Calculated properties

crystal	system	method	remark	cell parameter a [Å]	lattice constant c [Å]
Li/Al co-substituted wurtzite ZnO with cation-site fractions of 8.33% Li and 8.33% Al	fully relaxed, single Zn<sub>40</sub>Li<sub>4</sub>Al<sub>4</sub>O<sub>48</sub> SQS	HSE06 hybrid DFT	not checked against measurements	3.228	5.174